At the r2SCAN on HSE06 geometries level, a Pd-for-Si substitution (PdSi) in 4H-CSi (4H polytype, charge +1, spin 1/2, on the hexagonal site of Si, about C3v symmetry, nucleus: Pd with 4 C at 2.02 to 2.09 Å, part of the defect, 2.09 Å from the atom with the most spin) (remark: transition-metal guests' couplings missed their lab check; the orbital term is left out, and may be large) shows a b(¹⁰⁵Pd) [A∥ = a + 2b] of -30.9 MHz.
According to harmonic transition-state theory on RPBE//rev-vdW-DF2, the reaction Ru(C2H5)Cp(CO)2* → RuCp(CO)2* + C2H5* on Ru(0001) precovered with 5.0 C2H5 per nm² (A = 1.59 nm²) (remark: the layer rearranges into a higher form than its reference, and a lower one may exist; the search may have missed a lower arrangement of the layer; any barrier to entering the layer is left out; may be too fast, as any rise to the separated fragments isn't counted) has a log10 γ (reaction probability per gas-phase collision with the surface, no blocking by the layer, 300 °C) of -35.7.
At the DFT (r2SCAN) level, Cl solute at the Σ9 (114)[1-10] STGB in fcc Ir (substitutional (Ir replaced), solute loading 3.19 atoms per nm²) (remark: a lower structure may exist) shows a shortest Cl-Ir contact of 2.36 Å, a minimum Cl-Cl distance of 2.72 Å, a net atomic charge of the Cl solute from Bader analysis of -0.31 e and an additional expansion perpendicular to the boundary plane vs. the clean boundary of 0.10 Å.
According to r2SCAN+rVV10, the reaction Ga-O + NH3 → Ga-NH2 + H-O of one molecule with one Ga-O bond in glassy InGaZnO4 (single site picked for low TS energy, d(Ga–O) = 2 Å, attacked Ga coordination 5 O, leaving O coordination 2 Ga + 2 In, angles to the bond at that O = 93°, 100°, 121°) (remark: a learned potential made the glass; other bonds change too; rough, as the saddle's unstable mode wasn't resolved; the attacked bond doesn't fully break) has a zero-point vibrational energy (ZPVE) correction to the saddle-point energy relative to the free molecule and the gas-free glass of 0.07 eV.
At the r2SCAN+rVV10//rev-vdW-DF2 level, the reaction Rh(hfac)(CO)2* → Rh(hfac)(CO)* + CO* on Rh(111) precovered with 10.2 Si per nm² (1.57 nm² cell, hfac: hexafluoroacetylacetonate) (remark: the same calculation in rev-vdW-DF2 missed its lab check on clean surfaces' barriers; the barrier may be too high, as the path starts above the reactants' lowest state; the slab's lower magnetic state isn't used) shows an E_a,app (from the gas-phase reactant) of -2.41 eV.
According to binary-encounter-Bethe (BEB) theory on G0W0 levels//ωB97X-D3(BJ), gaseous Ru(iPrCp)2 (name: bis(isopropylcyclopentadienyl)ruthenium) (remark: not checked against measurements) has an electron-impact TICS at 8 eV of 0.412 Å², an electron-impact TICS at 10 eV of 2.27 Å², an electron-impact TICS at 12 eV of 4.64 Å², an electron-impact TICS at 15 eV of 10.4 Å², an electron-impact TICS at 20 eV of 21.2 Å² and an electron-impact TICS at 30 eV of 36.3 Å².
At the DFT (r2SCAN) level, boron trapped by the silicon vacancy in Ni2Si in Pnma (boron with 9 Ni in its first coordination shell) (remark: not checked against measurements) shows a binding energy of interstitial boron to the vacancy excluding ZPE (positive for attraction) of 2.95 eV and a vacancy trapping energy of interstitial boron with zero-point correction (positive when trapping is favorable) of 3.00 eV.
At the ωB97X-D3(BJ) level, the protonolysis reaction SiCl2I2(g) + HI(g) → SiClI3(g) + HCl(g) shows a Si-I distance (new bond, first product) of 2.40 Å, a BO_Mayer(Si–I) of the new bond in product 1 of 1.23, a q_Hirshfeld(Si) in product 1 of 0.20 e, a d(H–Cl) of the new bond in the second product of 1.28 Å and a H–Cl Mayer bond order in the second product (new bond) of 0.99.
According to HSE06 on r2SCAN geometries, an O atom (neighbours Ga at 1.91 Å (which has 4 O), Ga at 2.04 Å (5 O), In at 2.20 Å (6 O); 3.63 Å from the defect) at interstitial H (charge -1; as H on metal; nearest metals Ga at 1.7 Å, In at 2.1 Å, Ga at 2.5 Å, Ga at 3.1 Å and Ga at 3.4 Å) in indium gallium oxide (amorphous, 1 In per 2 Ga) (remark: such values missed their lab check; a learned potential made the glass; usually not the lowest form at this charge) has a ¹⁷O quadrupolar coupling constant C_Q of 4.00 MHz and an asymmetry η_Q of the quadrupole coupling tensor of 0.60.
At the DFT (r2SCAN) level, Sb diffusion by exchange with a vacancy in AlCTa2 in P6_3/mmc (on the Al sublattice, in a pair with one Al vacancy) shows a local magnetic moment on Sb in the most stable configuration of 0 μ_B, a defect relaxation volume in the ground state of 2.7 Å^3, a closest Sb-Ta contact in the lowest-energy structure of 2.80 Å and a closest Sb-Al contact in the lowest-energy structure of 3.08 Å.
At the DFT (r2SCAN) level, a Ti-for-Mg substitution (TiMg) in Al2MgO4 spinel shows a nearest-neighbour Ti–O distance, charge state +1 of 1.93 Å, a distance of the Ti atom from the lattice site, charge +1 of 0.00 Å, a nearest-neighbour Ti–O distance, charge state 0 of 2.04 Å and a distance of the Ti atom from the lattice site, charge 0 of 0.00 Å.
According to DFT (r2SCAN), an In atom (bonded to 6 O; 2.72 Å from the defect) at interstitial H (charge -1; as a hydroxyl; nearest metals In at 2.6 Å, In at 2.7 Å, In at 3.2 Å, In at 3.2 Å and In at 3.4 Å) in indium zinc oxide (amorphous, 1 In per 1 Zn) (remark: not checked against measurements; a learned potential made the glass; it may ionize in a larger cell; metals trap two of the electrons, and in HSE06 such forms are almost never as stable as charge +1; without the cell's charged background, about 0.2 eV higher per unit of positive charge; with the core hole its sign may differ) has an In 1s binding energy shift in the initial-state approximation, relative to the In mean in the pristine film of -0.24 eV and a defect-induced initial-state shift in the In 1s binding energy of the same atom of -0.17 eV.
At the DFT-PBEsol level, a 5-atom Sb cluster on TiN(111) capped by 1 ML O occupying the N sites of the following layer (not reacted with the substrate) (remark: the same calculation in r2SCAN+rVV10 missed its lab check; an idealized termination; the flat form isn't level) shows a relative energy of the upright or heaped isomer with respect to the flat-lying isomer of -1.69 eV.
According to r2SCAN+rVV10, the band of the Si-H stretch of SiH2 bonded to C and Si (2 modes per cell) at the reacting site after the step SiH3CH3(g) → SiH2CH3* + H* (at the two atoms of one dimer (bare Si and bare Si)) on clean Si0.5Ge0.5(001)-2×1 (2.5 nm² cell) (remark: the product may have lower forms) has a mean harmonic wavenumber weighted by IR intensity of 2182 1/cm, an anharmonic wavenumber ν̃_anh (Morse approximation) of 2104 1/cm and a harmonic wavenumber after deuteration (H → D) of 1568 1/cm.
According to DFT-PBEsol, the band of the rock of CH3 bonded to Si (mixed with the antisymmetric Si-C stretch of CH3 bonded to Si; the lower in wavenumber of 2 such; 2 modes per cell) at the reacting site after the step SiMe3(NMe2) → SiMe3* + NMe2* on bare (0001) surface of hexagonal La2O3 (simulation cell of 1.2 nm²) (remark: not checked against measurements; the product may have lower forms) has a surface-normal component of the infrared intensity per cell of 0.8 km/mol.
At the r2SCAN+rVV10 level, a gain peak (mostly the antisymmetric deformation of CH3 bonded to C) in the infrared difference spectrum (after less before, reacting groups only, field normal to the surface, 20 cm-1 line width) of the step Si-H* + Mo(NtBu)2(NMe2)2 → Si-Mo(NtBu)2(NMe2)* + HNMe2 on dimerized Si(100) slab (2×1 reconstruction, one terminal H per dimer atom) (simulation cell of 1.2 nm²) (remark: the product may have lower forms) shows a harmonic vibrational wavenumber ν̃ of 1480 1/cm.
At the r2SCAN on HSE06 geometries level, the C-Cl pair (CAl–ClO) in α-Al2O3 (charge +1, spin 1/2, about C1 symmetry, nucleus: O with 1 C at 1.35 Å and 2 Al at 1.87 to 2.17 Å, 1.35 Å from the atom with the most spin) shows a C_Q(¹⁷O) of -8.81 MHz and a spin-up minus spin-down electron count in the atom's Voronoi cell of 0.050 electrons.
According to HSE06 on r2SCAN geometries, a Ga atom (bonded to 4 O; 3.42 Å from the defect) at interstitial H (charge -1; as H on metal; nearest metals In at 1.9 Å, Ga at 1.9 Å, Zn at 2.0 Å, Ga at 3.1 Å and Ga at 3.3 Å) in amorphous In-Ga-Zn oxide (In:Ga:Zn = 1:3:2) (remark: such values missed their lab check; a learned potential made the glass; usually not the lowest form at this charge) has a ⁷¹Ga QCC (C_Q) of -17.9 MHz.
At the hybrid DFT (HSE06) level, an O vacancy holding one H in amorphous In2O3 (in cells of 150 atoms) (Fermi level at the conduction band minimum, against ½O2 and ½H2) (remark: a learned potential made the glass; not checked against measurements) shows a SD of E_form over sites (charge state +1) of 0.28 eV.
At the r2SCAN+rVV10//rev-vdW-DF2 level, Ta(CH3O)4(NH)/ε-TaN(10-11) (N-terminated surface) (remark: the same calculation in rev-vdW-DF2 missed its lab check) shows a formation energy relative to Ta(s), CH4(g), H2O(g), NH3(g) and H2(g) of -3.68 eV.
At the harmonic transition-state theory on r2SCAN+rVV10//rev-vdW-DF2 level, Mo((CH3)3CN)2(N(CH3)2)2* dissociating to Mo((CH3)3CN)2(CH3NCH2)(N(CH3)2)* + H* on Mo(110) with θ(B) = 24.0 nm⁻² (A = 1.75 nm²) (remark: the same calculation in rev-vdW-DF2 missed its lab check on clean surfaces' barriers; the search may have missed a lower arrangement of the layer; the products may have a lower form, or attract) shows a log10 of the reverse rate constant in s⁻¹ at 300 °C, per site at unit coverages of 6.3.
According to r2SCAN on HSE06 geometries, the Al-Zr pair (AlHf–ZrHf) in monoclinic HfO2 (charge 0, spin 1/2, about C1 symmetry, nucleus: O with 1 Al at 2.12 Å and 2 Hf at 2.29 Å, with the most spin) (remark: a lower, rearranged state exists; in a test radical the isotropic part was over 25% off the all-electron value) has an isotropic part of the ¹⁷O hyperfine tensor of -95.1 MHz and an anisotropic ¹⁷O hyperfine coupling constant b (A∥ = a + 2b) of -116 MHz.
At the DFT (r2SCAN) level, Pt on Sc's site in ScAl7N8 in Cm (an ordered alloy) shows a Q_Bader(Pt), q = +3 of 1.17 e, a Q_Bader(Pt), q = +2 of 1.02 e, a Q_Bader(Pt), q = +1 of 0.84 e, a Q_Bader(Pt), q = 0 of 0.62 e, a Q_Bader(Pt), q = -1 of 0.26 e and a Q_Bader(Pt), q = -2 of -0.16 e.
According to G₀W₀@r2SCAN + r2SCAN+rVV10 relaxation energies, a Bi-for-Se substitution (BiSe) in AsGeSe in Pnna (remark: spin-orbit coupling matters here, and is left out; not converged with the cell's size; not checked against measurements) has a (0/+) level relative to the valence band maximum of 0.80 eV and a (−/0) level relative to the valence band maximum of 1.57 eV.